Computed values

Within r2SCAN on r2SCAN+rVV10 geometries, an F atom (in C2F3O2; bonded to C; one of 2 alike) of the adsorbed product of the step OH* + CF3COOH → O2CCF3* + H2O on hydroxylated cubic bixbyite Y2O3(111) (3.1 bridging OH/nm²) (at a coverage of 0.52/nm²) (remark: the product may have lower forms) is found to have a Bader charge of F (ground state) of -0.65 e, a Bader charge of F (with the core hole, counting its charge) of 0.08 e and an adsorbate's gain of Bader electrons with the core hole (which overstates the charge transfer) of 0.14.
Within r2SCAN on r2SCAN+rVV10 geometries, an F atom (bonded to Hf of the surface; accepting an H bond from O) of reacted F2 (split into 2 × F (on Hf)) on hydroxylated (001) face of monoclinic-phase HfO2 bearing 7.6 bridging OH groups per square nanometer (at a coverage of 0.95/nm²) (remark: other products may be lower) is found to have a Bader charge of F (ground state) of -0.75 e, a Bader charge of F (with the core hole, counting its charge) of 0.01 e and an adsorbate's gain of Bader electrons with the core hole (which overstates the charge transfer) of 0.23.
An F atom (bonded to In of the surface) of the adsorbed product of the step WF6 → WF5* + F* on clean InAs(110) (at a coverage of 0.64/nm²) was studied in r2SCAN on r2SCAN+rVV10 geometries (remark: the product may have lower forms), where its Bader charge of F (ground state) equals -0.74 e, its Bader charge of F (with the core hole, counting its charge) equals 0.00 e and its adsorbate's gain of Bader electrons with the core hole (which overstates the charge transfer) equals 0.18.
Within r2SCAN on r2SCAN+rVV10 geometries, an F atom (in F5Mo; bonded to Mo, and to W of the surface; one of 2 alike) of reacted MoF6 (split into F5Mo (on O and W) and F (on W)) on p(2×1)-O/W(110) (0.5 ML, threefold hollow) (at a coverage of 0.88/nm²) (remark: other products may be lower) is found to have a Bader charge of F (ground state) of -0.71 e, a Bader charge of F (with the core hole, counting its charge) of -0.04 e, an adsorbate's gain of Bader electrons with the core hole (which overstates the charge transfer) of 0.59 and a range of the initial-state F 1s shifts over the like atoms (highest less lowest) of 0.20 eV.
F_i migration in tungsten semicarbide (W2C) (space group P-31m) (rate-limiting transition state for 3D diffusion, F with 4 W and 3 C neighbors) was studied in DFT-r2SCAN, where its Bader charge of F equals -0.79 e and its Bader volume of F equals 7.5 Å³.
An F atom (bonded to 2 In of the surface) of reacted XeF2 (split into FXe (on O) and F (on In)) on C-type (bixbyite) In2O3(111) without adsorbates (at a coverage of 0.56/nm²) was studied in r2SCAN on r2SCAN+rVV10 geometries (remark: other products may be lower), where its Bader charge of F (ground state) equals -0.79 e, its Bader charge of F (with the core hole, counting its charge) equals -0.04 e and its adsorbate's gain of Bader electrons with the core hole (which overstates the charge transfer) equals 0.19.
An F atom (in CF2; bonded to C; one of 2 alike) of reacted CF3 (split into CF2 (on Ta) and F (on Ta)) on bare cubic TaN(100), distorted (coverage 0.65 per nm²) was studied in r2SCAN on r2SCAN+rVV10 geometries (remark: the thin slab distorts; the surface is metastable, as it has a lower form; other products may be lower), where its Bader charge of F (ground state) equals -0.69 e, its Bader charge of F (with the core hole, counting its charge) equals 0.01 e and its adsorbate's gain of Bader electrons with the core hole (which overstates the charge transfer) equals 0.60.
Within r2SCAN on r2SCAN+rVV10 geometries, an F atom (bonded to Ge of the surface; F-surface Ge 1.77 Å) of reacted SF4 (split into F2S (on Ge) and 2 × F (on Ge)) on p(2×2) asymmetric-dimer reconstruction of clean Ge(100) (at a coverage of 0.78/nm²) (remark: other products may be lower) is found to have a Bader charge of F (ground state) of -0.73 e, a Bader charge of F (with the core hole, counting its charge) of -0.01 e and an adsorbate's gain of Bader electrons with the core hole (which overstates the charge transfer) of 0.27.
An F atom (in F5W; bonded to W; F-W 1.89 Å) of the adsorbed product of the step WF6 → WF5* + F* on clean (111) surface of rhodium (at a coverage of 1.01/nm²) was studied in r2SCAN on r2SCAN+rVV10 geometries (remark: the product may have lower forms), where its Bader charge of F (ground state) equals -0.59 e.
An F atom (in F4S, which has no bond to the surface; bonded to S; F-S 1.55 Å; one of 2 alike) of reacted SF6 (split into F4S (with no bond to the surface) and 2 × F (on Si)) on Si(100)-(2×1), with one F on each dimer atom (coverage 0.85 per nm²) was studied in r2SCAN on r2SCAN+rVV10 geometries (remark: other products may be lower; less sure, as electrons probably drifted into a level that the hole pulls down), where its Bader charge of F (with the core hole, counting its charge) equals 0.05 e and its adsorbate's gain of Bader electrons with the core hole (which overstates the charge transfer) equals 0.10.
A surface F atom (bonded to Al; 0.1 Å below the adsorbate-free surface's top heavy atom; F-Al 1.66 Å; one of 3 alike) beside intact adsorbed SiMe3Cl on AlN (0001) face with adsorbed fluorine (F/top-layer Al atomic ratio = 0.75) (at a coverage of 1.00/nm²) was studied in r2SCAN on r2SCAN+rVV10 geometries (remark: the slab has an unscreened polarization field; at best metastable, as a reacted form is lower; a bond of the surface opens), where its Bader charge of F (ground state) equals -0.85 e, its Bader charge of F (with the core hole, counting its charge) equals -0.01 e and its range of the initial-state F 1s shifts over the like atoms (highest less lowest) equals 0.14 eV.
An F atom (bonded to Al of the surface) of reacted SF4 (split into F3S (on O) and F (on Al)) on pristine (0001) facet of α-phase Al2O3 (at a coverage of 0.73/nm²) was studied in r2SCAN on r2SCAN+rVV10 geometries (remark: other products may be lower), where its Bader charge of F (ground state) equals -0.83 e, its Bader charge of F (with the core hole, counting its charge) equals -0.01 e and its adsorbate's gain of Bader electrons with the core hole (which overstates the charge transfer) equals 0.18.
Within r2SCAN on r2SCAN+rVV10 geometries, an F atom (bonded to Cl) of intact adsorbed ClF3 on hydroxyl-covered wurtzite-type ZnO(0001) bearing 5.6 bridge-bonded OH groups per square nanometer (at a coverage of 0.92/nm²) (remark: the slab has an unscreened polarization field; partly dissociated, with a bond stretched by over 18%; at best metastable, as a reacted form is lower; a bond of the surface opens) is found to have a Bader charge of F (ground state) of -0.44 e.
An F atom (in F3S; bonded to S, and to Zr of the surface; F-S 1.86 Å, F-surface Zr 2.29 Å) of reacted SF4 (split into F3S (on O and Zr) and F (on Zr)) on bare monoclinic-phase ZrO2 (-111) substrate (at a coverage of 0.75/nm²) was studied in r2SCAN on r2SCAN+rVV10 geometries (remark: other products may be lower), where its Bader charge of F (ground state) equals -0.66 e, its Bader charge of F (with the core hole, counting its charge) equals 0.01 e and its adsorbate's gain of Bader electrons with the core hole (which overstates the charge transfer) equals 0.25.
Within r2SCAN on r2SCAN+rVV10 geometries, an F atom (bonded to Xe, and to Ga of the surface) of intact adsorbed XeF2 on clean GaN(10-10) (at a coverage of 1.01/nm²) (remark: at best metastable, as a reacted form is lower; less sure, as electrons probably drifted into a level that the hole pulls down) is found to have a Bader charge of F (with the core hole, counting its charge) of -0.03 e and an adsorbate's gain of Bader electrons with the core hole (which overstates the charge transfer) of 0.47.
An F atom (in F5W; bonded to W; F-W 1.89 Å) of the adsorbed product of the step WF6 → WF5* + F* on clean (111) surface of iridium (at a coverage of 0.98/nm²) was studied in r2SCAN on r2SCAN+rVV10 geometries (remark: the product may have lower forms), where its Bader charge of F (ground state) equals -0.58 e.
Within DFT-r2SCAN, one fluorine atom introduced into the amorphous Ti47N33O20 structure (single cell, highest saddle point on the lowest-barrier percolation path, Ti neighbors at 1.94, 1.97 and 2.01 Å) (remark: a learned potential made the glass) is found to have a Bader charge of F of -0.81 e, a rough partial volume of F of 14.0 Å³, a change in the cell's magnetic moment on adding F of 1.26 μB and a largest displacement of a host atom (one of O) of 0.72 Å.
Within r2SCAN on r2SCAN+rVV10 geometries, an F atom (bonded to W; one of 6 alike) of intact adsorbed WF6 on β-Si3N4(10-10) termination carrying 4.5 NH2 + 4.5 NH per nm² (at a coverage of 0.76/nm²) (remark: a bond of the surface opens) is found to have a Bader charge of F (ground state) of -0.61 e and a range of the initial-state F 1s shifts over the like atoms (highest less lowest) of 0.38 eV.
Within r2SCAN on r2SCAN+rVV10 geometries, an F atom (bonded to Cu of the surface; one of 2 alike) of reacted NF3 (split into NO (with O from the slab, with no bond to the surface) and 3 × F (on Cu)) on bare Cu2O(111) (coverage 0.81 per nm²) (remark: another termination may be more stable; the surface is metastable, as it has a lower form; includes a rearrangement of the slab; other products may be lower) is found to have a Bader charge of F (ground state) of -0.66 e and a range of the initial-state F 1s shifts over the like atoms (highest less lowest) of 0.10 eV.
An F atom (in F4W; bonded to W, and to Al of the surface; one of 3 alike) of the adsorbed product of the step WF5* → WF4* + F* (earlier: WF6 dissociates at its bond to F) on clean (111) surface of aluminum (at a coverage of 0.91/nm²) was studied in r2SCAN on r2SCAN+rVV10 geometries (remark: not fully relaxed in its magnetic state; may be in another magnetic state; the product may have lower forms), where its Bader charge of F (ground state) equals -0.82 e, its Bader charge of F (with the core hole, counting its charge) equals -0.10 e, its adsorbate's gain of Bader electrons with the core hole (which overstates the charge transfer) equals 0.58 and its range of the initial-state F 1s shifts over the like atoms (highest less lowest) equals 0.42 eV.
one fluorine atom introduced into the amorphous Ru80P20 structure (one model cell, minimum-energy site, neighbouring Ru atoms at 2.13, 2.17, 2.20, 2.48 and 2.71 Å) was studied in DFT-r2SCAN (remark: a learned potential made the glass), where its Bader charge of F equals -0.72 e, its rough partial volume of F equals 8.8 Å³ and its largest displacement of a host atom (one of Ru) equals 1.22 Å.
Within r2SCAN on r2SCAN+rVV10 geometries, an F atom (bonded to 3 Ti of the surface; one of 2 alike) of reacted hexafluoroacetylacetone (enol) (split into C5HF4O2 (on Ti), 2 × F (on Ti) and H (on Ti)) on bare Ti(0001) (coverage 0.84 per nm²) (remark: other products may be lower) is found to have a Bader charge of F (ground state) of -0.81 e, a Bader charge of F (with the core hole, counting its charge) of -0.10 e and an adsorbate's gain of Bader electrons with the core hole (which overstates the charge transfer) of 0.34.
An F atom (in F4Mo; bonded to Mo, and to Ta of the surface; one of 4 alike) of reacted MoF6 (split into F4Mo (on Ta) and 2 × F (on Ta)) on clean (110) surface of tantalum (at a coverage of 0.81/nm²) was studied in r2SCAN on r2SCAN+rVV10 geometries (remark: other products may be lower), where its Bader charge of F (ground state) equals -0.72 e, its Bader charge of F (with the core hole, counting its charge) equals -0.05 e, its adsorbate's gain of Bader electrons with the core hole (which overstates the charge transfer) equals 0.60 and its range of the initial-state F 1s shifts over the like atoms (highest less lowest) equals 0.21 eV.
An F atom (bonded to 3 Co of the surface; one of 2 alike) of the adsorbed product of the step WF5* → WF4* + F* (earlier: WF6 dissociates at its bond to F) on clean (0001) surface of cobalt (at a coverage of 1.19/nm²) was studied in r2SCAN on r2SCAN+rVV10 geometries (remark: the product may have lower forms), where its Bader charge of F (ground state) equals -0.68 e, its Bader charge of F (with the core hole, counting its charge) equals -0.04 e and its adsorbate's gain of Bader electrons with the core hole (which overstates the charge transfer) equals 0.47.